Simulation summary

zirconium tin nitride (Zr5Sn3N) (space group P63/mcm, no. 193), (10-11) surface plane, outermost layer half a plane of ZrSn, subsurface Zr
functional: r2SCAN meta-GGA
work function φ: 3.39 eV

C17H15CdNO6 (space group C2/c, no. 15), neutral vacancy on the nitrogen sublattice (V_N), N-rich growth conditions
functional: r²SCAN+rVV10
unrelaxed defect formation energy: 5.46 eV
Δμ_tot: 1 μB

orpiment (As2S3), hydrogen in an interstitial position (H_i), growth conditions most conducive to defect formation
functional: r²SCAN+rVV10 with HSE06 band edges
formation energy with the Fermi level at midgap: 1.29 eV

calcium vanadium oxide (Ca2V2O7) (space group C2/m, no. 12), (001) surface plane, outermost layer half a plane of Ca, subsurface 2 O, from the bulk band edges
functional: HSE06 hybrid DFT
EA: 3.93 eV

barium silver silicide (Ba2AgSi3) (space group Fddd, no. 70), vacancy on the silver sublattice (V_Ag), growth conditions most conducive to defect formation
functional: r²SCAN with HSE06 band edges
formation energy with the Fermi level at midgap: 0.44 eV

sinoite (Si2N2O), vacancy on the oxygen sublattice paired with a boron-for-silicon substitution (V_O–B_Si)
functional: r2SCAN meta-GGA
association energy for B_Si[1-] + V_O[2+] -> (B_Si–V_O)[1+] (energy released on pairing): 4.17 eV
association energy for B_Si[0] + V_O[0] -> (B_Si–V_O)[0] (energy released on pairing): 2.81 eV
association energy for B_Si[1-] + V_O[0] -> (B_Si–V_O)[1-] (energy released on pairing): 0.12 eV

TlCu4S3 (space group P4/mmm), (101) surface, ending in half a plane of Tl over Cu
functional: r2SCAN meta-GGA
work function φ: 4.61 eV

Ca4GaN (space group Cmcm)
functional: r²SCAN+rVV10
net magnetic moment of the monolayer: 0.16 μB per formula unit
geometric thickness of one layer (without vdW radii): 6.51 Å
bulk interlayer spacing: 9.05 Å
closest interlayer contact distance: 3.55 Å

(100)-oriented In4GeS4 surface (space group Pa-3, no. 205), outermost layer S, subsurface 2 In
functional: r2SCAN meta-GGA
occupied surface-state energy referenced to the valence band top: 0.22 eV
tensile surface stress τ averaged over in-plane directions: -0.1 N/m

cesium thulium zinc selenide (CsTmZnSe3) (space group Cmcm, no. 63), hydrogen in an interstitial position (H_i)
functional: r²SCAN+rVV10 with HSE06 band edges
remark: 4f levels left out
charge-state transition level (1+/1-) referenced to the VBM: 1.69 eV
charge-state transition level (1+/1-) under the CBM: 1.38 eV

4H-SiC (space group P63mc, no. 186), beryllium-for-carbon substitution (Be_C), 2a site at (0, 0, 0.19)
functional: DD-RSH-CAM
remark: further charges may be stable
charge-state transition level (0/1-) referenced to the VBM: 1.87 eV
charge-state transition level (0/1-) under the CBM: 1.49 eV
charge-state transition level (1-/2-) referenced to the VBM: 2.40 eV
charge-state transition level (1-/2-) under the CBM: 0.96 eV
lab value: SiC (6H, P63mc): defect level above the valence band = 600 meV (for Be, 300 to 1000 K, acceptor, second of two levels, Hall data), defect level above the valence band = 0.6 eV (for Be, acceptor, second of two levels, p-type, Hall effect); SiC (phase not stated): defect level above the valence band = 0.42 eV (for Be, acceptor, first of two levels, simplified model analysis, Hall measurements)

cesium phosphide (CsP7) (space group Pbcm, no. 57), (010) surface plane, outermost layer P, subsurface 2 P, from the bulk band edges
functional: r²SCAN+rVV10
EA: 3.42 eV

ZrS3 (space group Cmcm), (130) surface, ending in S over S (out of ZrS), Zr (out of ZrS), S and S
functional: r²SCAN+rVV10
outward relaxation of surface S atoms relative to the slab center: -0.10 Å

α-Al2O3 (space group R-3c), Ge on Al's site next to Ti on Al's site
functional: HSE06 hybrid DFT
association energy for Ge_Al[1+] + Ti_Al[1+] -> (Ge_Al–Ti_Al)[2+] (energy released on pairing): -0.37 eV
association energy for Ge_Al[1+] + Ti_Al[0] -> (Ge_Al–Ti_Al)[1+] (energy released on pairing): 0.08 eV
association energy for Ge_Al[1-] + Ti_Al[0] -> (Ge_Al–Ti_Al)[1-] (energy released on pairing): 0.17 eV
association energy for Ge_Al[1-] + Ti_Al[1-] -> (Ge_Al–Ti_Al)[2-] (energy released on pairing): -0.28 eV

bismuth indium sulfide (BiInS3) (space group Pnma, no. 62), (001) surface plane, outermost layer S, subsurface Bi
functional: r²SCAN+rVV10
tensile surface stress τ averaged over in-plane directions: 0.2 N/m

(100)-oriented antiperovskite Na3OCl surface, outermost layer NaCl, subsurface Na2O and, on the other side, outermost layer Na2O, subsurface NaCl
functional: r2SCAN meta-GGA
mean surface energy γ: 0.42 J/m^2
occupied surface-state energy referenced to the valence band top: 0.15 eV
empty surface state depth below EC: 0.19 eV
average tensile surface stress (τ11 + τ22)/2: 0.6 N/m